| crystal | space group | theory | density of states at the Fermi level [per eV per atom] |
|---|---|---|---|
| Y3Sc | Imm2 | r²SCAN | 0.87 |
| Ba3Ir2O7 | I4/mmm | r²SCAN | 0.42 |